Computed values

r2SCAN+U run on SrSnVO5 (space group C2/c) finished: Neel temperature = 8.6 K, mean field temperature = 18 K, Curie Weiss temperature = -16 K, magnon bandwidth = 10 meV, fastest magnon speed = 5.2 km/s, slowest magnon speed = 0.38 km/s
r²SCAN run on Ba2YCr3O7 (space group Pmmm) finished: Neel temperature = 423 K, mean field temperature = 609 K, Curie Weiss temperature = -486 K, magnon bandwidth = 113 meV, fastest magnon speed = 31 km/s, slowest magnon speed = 25 km/s
r²SCAN run on CaHgF5 (space group C2/c) finished: Neel temperature = 26 K, mean field temperature = 52 K, Curie Weiss temperature = -24 K, magnon bandwidth = 34 meV, fastest magnon speed = 21 km/s
r²SCAN run on AlIrO4 (space group Cmmm) finished: Neel temperature = 209 K, mean field temperature = 353 K, Curie Weiss temperature = -519 K, magnon bandwidth = 136 meV, fastest magnon speed = 63 km/s, slowest magnon speed = 33 km/s
r²SCAN run on CoPaO4 (space group P4/nbm) finished: Neel temperature = 183 K, mean field temperature = 287 K, Curie Weiss temperature = -334 K, magnon bandwidth = 39 meV, fastest magnon speed = 16 km/s, slowest magnon speed = 8.8 km/s
r2SCAN+U run on MgNi2WO6 (space group R3) finished: Neel temperature = 23 K, mean field temperature = 40 K, Curie Weiss temperature = -50 K, magnon bandwidth = 12 meV, fastest magnon speed = 0.90 km/s, slowest magnon speed = 0.29 km/s
r2SCAN+rVV10 run on OsBrCl6 (space group C2/c) finished: Neel temperature = 38 K, mean field temperature = 54 K, Curie Weiss temperature = -58 K, magnon bandwidth = 9.6 meV, fastest magnon speed = 7.1 km/s, slowest magnon speed = 3.4 km/s
r²SCAN run on SrMnOS (space group Pnma) finished: Neel temperature = 223 K, mean field temperature = 560 K, Curie Weiss temperature = -607 K, magnon bandwidth = 58 meV, fastest magnon speed = 20 km/s